Calculated properties

| Compound | Symmetry | Theory | Remark | Heat of formation [eV/atom] |
|---|---|---|---|---|
| Al3CoCr2 | P4/mmm | MACE-MPA-0 (machine-learned potential) | not the ground state | -0.2 |
| W2O2Cl3F3 | Pm | r2SCAN+rVV10 | - | -2.0 |
| ZnHgS2 | I-42d | PET-MAD-S 1.6 (machine-learned potential) | - | -0.6 |
| SnAlHf4C2 | P-6m2 | LDA | - | -0.8 |